Simulation summary

compound; symmetry; system; method; remark; E_form (EF at midgap) [eV]
Cu₂HfTe₃; C2/m, No. 12; native Cu interstitial (Cuᵢ), in the growth environment that most promotes this defect; r²SCAN with HSE06 band edges; -; 0.83
CaTiSiO5; C2/c; Li on Ca's site, in the growth that favours it most; r²SCAN with HSE06 band edges; -; 0.73
AgCuCdGeSe₄; I4̄, No. 82; Cu vacancy (VCu), in the growth environment that most promotes this defect; r²SCAN+rVV10 with HSE06 band edges; -; 0.26
NdMoO₄Br; P1̄, No. 2; H at an interstitial site (Hᵢ), in the growth environment that most promotes this defect; r²SCAN with HSE06 band edges; -; 0.89
thallium(I) formate (TlHCO₂); Pnna, No. 52; S dopant on an O site (SO), chemical potentials set by the host's decomposition products; r²SCAN with HSE06 band edges; further charges may be stable; 0.99
sillenite-type bismuth silicon oxide; -; Al dopant on a Si site (AlSi), in the growth environment that most promotes this defect; r²SCAN with HSE06 band edges; -; 0.02
Sr₆YAl(BO₃)₆; R3̄, No. 148; F dopant on an O site (FO), 18f site at (0.01, 0.26, 0.2), most favorable growth conditions for the defect; r²SCAN with HSE06 band edges; further charges may be stable; 0.78
TeSe₃O; P1, No. 1; Se vacancy (VSe), at (0.12, 0.56, 0.36) on Wyckoff site 1a, growth optimized to form this defect; r²SCAN+rVV10 with HSE06 band edges; "further charges may be stable; From another starting structure this defect rearranged the whole cell, so a lower form exists, its energies are upper limits, and its levels may be wrong"; 0.39
Li₄Ca₂MgSi₂N₆; C2/m, No. 12; Cu dopant on a Mg site (CuMg), in the growth environment that most promotes this defect; r²SCAN with HSE06 band edges; -; 1.74
Y₃GaS₆; Cmc2₁, No. 36; S vacancy (VS), 8b site (0.16, 0.03, 0.29), under growth conditions most favorable to the defect; r²SCAN with HSE06 band edges; further charges may be stable; 1.15
wurtzite indium(III) arsenide; -; Ni dopant on an In site (NiIn), in the growth environment that most promotes this defect; r²SCAN+rVV10 with HSE06 band edges; -; 1.76
Ga₃O₃(PO₄); R3m, No. 160; Sn dopant on a Ga site (SnGa), in the growth environment that most promotes this defect; r²SCAN with HSE06 band edges; -; 0.03
Na3Cd2AsO6; C2/m; Cd vacancy, in the growth that favours it most; r²SCAN with HSE06 band edges; -; 2.54
calcium orthostannate (Ca₂SnO₄); Pbam, No. 55; H at an interstitial site (Hᵢ), in the growth environment that most promotes this defect; r²SCAN with HSE06 band edges; -; 0.56
BaMoO4; P21/m; O vacancy, site 2e at 0.8 0.25 0.79, in the growth that favours it most; r²SCAN with HSE06 band edges; further charges may be stable; 0.05
BaGeOF₄; Pbcm, No. 57; O vacancy (VO), in the growth environment that most promotes this defect; r²SCAN with HSE06 band edges; further charges may be stable; 1.69